formula	symmetry	case	theory	remark	result
Ca2ZnO3	Cmc21	Li on Zn's site	HSE06	-	(1-/1+) level relative to the valence band maximum 1.05 eV; (1-/1+) level's depth below the conduction band minimum 3.02 eV
cubic perovskite barium tin oxide	-	O monovacancy	r²SCAN with HSE06 band edges	further charges may be stable	(1+/2+) level relative to the valence band maximum 2.32 eV; (1+/2+) level's depth below the conduction band minimum 0.19 eV; (0/1+) level relative to the valence band maximum 2.47 eV; (0/1+) level's depth below the conduction band minimum 0.04 eV
calcium metagermanate perovskite	Pnma	Al substitutional on Ge	r²SCAN with HSE06 band edges	-	(1-/0) level relative to the valence band maximum 0.87 eV; (1-/0) level's depth below the conduction band minimum 3.01 eV
SbO(AsO4)	P212121	O vacancy, site 4a at 0.19 0.02 0.81	r²SCAN with HSE06 band edges	-	(0/2+) level relative to the valence band maximum 2.13 eV; (0/2+) level's depth below the conduction band minimum 1.84 eV; (1-/0) level relative to the valence band maximum 3.58 eV; (1-/0) level's depth below the conduction band minimum 0.39 eV